[PET-OMat-S (machine-learned potential)] Ti4Tl3InSn4 [Cm] (remark: doubtful: the cell and its end members may not have kept one structure): ΔH_mix relative to TiInSn (Cmcm) and TiTlSn (Cmcm) = 84.60 meV atom⁻¹